With rev-vdW-DF2, we obtain for Ni(acac) adsorbed on Al-terminated NiAl(100) (acac: acetylacetonate) a length of the longest C-O bond within the adsorbed species of 1.43 Å.